DFT results

## LaTaAs2 in R-3m, on the lattice of LaHfAs2
rev-vdW-DF2 results
density of states within about 0.2 eV of the Fermi energy: 0.429 states/eV per atom
mean Fermi speed: 4.118 10⁵ m/s

## Nb3Sc in P63/mmc
PBEsol results
density of states within about 0.2 eV of the Fermi energy: 1.301 states/eV per atom